Simulation summary

Task: estimate the SOGGA result for neutral Mg_Ba in Ag7MgBa2 (space group No. 115) (30-atom cell, chemical potentials of the pure elements) (remark: doubtful: it includes the strain energy of another functional's geometry).
Answer: formation energy 1.8 eV

Task: estimate the r2SCAN+SOC result for neutral Vac_Si (site 2 of 2) in Pd3NaSi2 (space group No. 44) (36-atom cell, chemical potentials of the pure elements) (remark: doubtful: it includes the strain energy of another functional's geometry).
Answer: formation energy 2.1 eV

Task: estimate the DFT (PBEsol) result for neutral Mg_Pd in ZnPdMgBa (space group No. 160) (32-atom cell, chemical potentials of the pure elements).
Answer: formation energy 1.6 eV

Q: What does PET-OMat-S (machine-learned potential) give for a neutral Au vacancy in Pd9Au2Ag (space group P4/mmm) (24-atom cell, from the pure elements)?
A: The formation energy is 1.5 eV.

Task: estimate the DFT (PBEsol) result for a neutral Sn vacancy (next to 3 Ge and 1 Sn) in Sn2Ge5C (space group Pm) (32-atom cell, from the pure elements).
Answer: formation energy 0.5 eV

Task: estimate the r2SCAN+D3(BJ) result for neutral Vac_Se (site 1 of 9) in Pt5SSe9 (space group No. 156) (45-atom cell, chemical potentials of the pure elements).
Answer: formation energy 2.0 eV

Task: estimate the DFT (r2SCAN) result for neutral Vac_Pt (10-fold site) in Pt5YAs (space group No. 123) (28-atom cell, chemical potentials of the pure elements).
Answer: formation energy 1.2 eV

Q: What does DFT (PBEsol) give for neutral Vac_Au in Al6Au2Pd (space group No. 12) (45-atom cell, chemical potentials of the pure elements)?
A: The formation energy is 2.7 eV.

Task: estimate the MACE-MPA-0 (machine-learned potential) result for neutral Vac_Al (site 3 of 3) in Al3GaCu2 (space group No. 115) (48-atom cell, chemical potentials of the pure elements).
Answer: formation energy 1.5 eV

Task: estimate the DFT (r2SCAN) result for neutral Se_S (site 2 of 5) in Zn6Cd2S5Se3 (space group No. 156) (48-atom cell, chemical potentials of the pure elements).
Answer: formation energy 0.2 eV

Task: estimate the DFT-LDA result for neutral Y_Mg (site 1 of 2) in YMg6Ca (space group No. 187) (48-atom cell, chemical potentials of the pure elements) (remark: doubtful: it includes the strain energy of another functional's geometry).
Answer: formation energy 0.3 eV

Task: estimate the DFT (r2SCAN) result for a neutral Pb vacancy (site 2 of 2) in Pb2TiSnO6 (space group R3) (30-atom cell, from the pure elements).
Answer: formation energy 4.7 eV

Q: What does DFT (r2SCAN) give for neutral Cu_Co in Co2CuTe4 (space group No. 141) (28-atom cell, chemical potentials of the pure elements)?
A: The formation energy is 0.9 eV.

Q: What does DFT (r2SCAN) give for neutral Te_Se in Cd5Se2Te3 (space group No. 44) (30-atom cell, chemical potentials of the pure elements)?
A: The formation energy is 0.4 eV.

Task: estimate the DFT (r2SCAN) result for neutral O_i in ThSrK2Se4 (space group No. 10) (32-atom cell, chemical potentials of the pure elements).
Answer: formation energy -1.3 eV

Task: estimate the DFT (PBEsol) result for a neutral Zr-on-In antisite (next to 6 In, 4 Ti and 2 Zr) in ZrTi2In5 (space group I4/mmm) (32-atom cell, from the pure elements).
Answer: formation energy 0.4 eV

Q: What does DFT-LDA give for neutral O_i in MoTiS3Se (space group No. 160) (24-atom cell, chemical potentials of the pure elements) (remark: doubtful: it includes the strain energy of another functional's geometry)?
A: The formation energy is -2.6 eV.

Q: What does r2SCAN+D3(BJ) give for neutral Nb_i in W3NbS7Te (space group No. 156) (36-atom cell, chemical potentials of the pure elements)?
A: The formation energy is 2.7 eV.

Q: What does AM05 give for neutral P_In (site 1 of 2) in GaInP2 (space group No. 115) (32-atom cell, chemical potentials of the pure elements) (remark: doubtful: it includes the strain energy of another functional's geometry)?
A: The formation energy is 2.0 eV.

Q: What does DFT (r2SCAN) give for neutral Vac_Zn (site 1 of 2) in Zn4Mg3O7 (space group No. 44) (28-atom cell, chemical potentials of the pure elements)?
A: The formation energy is 6.4 eV.

Q: What does MACE-MPA-0 (machine-learned potential) give for a neutral In vacancy (site 6 of 6) in In6GaAlN8 (space group Cm) (32-atom cell, from the pure elements)?
A: The formation energy is 4.9 eV.

Q: What does MACE-MPA-0 (machine-learned potential) give for a neutral Ni-on-Zn antisite (site 1 of 5) in Y2NiZn7 (space group P-4m2) (30-atom cell, from the pure elements)?
A: The formation energy is 0.0 eV.

Q: What does PET-OMat-S (machine-learned potential) give for neutral C_i in Ni10ScLa (space group No. 47) (24-atom cell, chemical potentials of the pure elements)?
A: The formation energy is 1.2 eV.

Task: estimate the DFT-LDA result for neutral Vac_Sn (site 4 of 4) in Sn4CdMgO6 (space group No. 8) (36-atom cell, chemical potentials of the pure elements) (remark: doubtful: it includes the strain energy of another functional's geometry).
Answer: formation energy 2.6 eV

Q: What does DFT (PBEsol) give for a neutral Ti-on-Nb antisite in Ti4NbCN4 (space group I4/mmm) (50-atom cell, from the pure elements)?
A: The formation energy is -1.2 eV.

Q: What does DFT (r2SCAN) give for neutral Vac_Rh (5-fold site) in NiRh4Si2 (space group No. 166) (28-atom cell, chemical potentials of the pure elements)?
A: The formation energy is 0.5 eV.

Task: estimate the DFT (r2SCAN) result for neutral Mo_i in Sn3MoS4Te4 (space group No. 8) (24-atom cell, chemical potentials of the pure elements).
Answer: formation energy -0.3 eV

Q: What does SevenNet-l3i5 (machine-learned potential) give for neutral O_i in antimony phosphide (space group No. 2) (Sb-rich case, periodic cell with 36 atoms) (remark: doubtful: it includes the strain energy of another functional's geometry)?
A: The formation energy is -1.8 eV.

Q: What does PET-OMat-S (machine-learned potential) give for neutral Va_V in NbTa4VC6 (space group No. 164) (48-atom cell, chemical potentials of the pure elements)?
A: The formation energy is 3.9 eV.

Q: What does SevenNet-0 (machine-learned potential) give for neutral I_i in Cs5Br3I2 (space group No. 12) (30-atom cell, chemical potentials of the pure elements) (remark: doubtful: it relaxed to a cell whose proportions differ from the given one's by over 8%)?
A: The formation energy is -0.1 eV.

Q: What does optB88-vdW give for neutral Mg_Hf in TiHf2Mg3N6 (space group No. 12) (36-atom cell, chemical potentials of the pure elements) (remark: doubtful: it includes the strain energy of another functional's geometry)?
A: The formation energy is 5.0 eV.

Task: estimate the OFR2 result for neutral Vac_Sc (site 1 of 3) in Ga2InSc3N6 (space group No. 38) (24-atom cell, chemical potentials of the pure elements) (remark: doubtful: it includes the strain energy of another functional's geometry).
Answer: formation energy 9.0 eV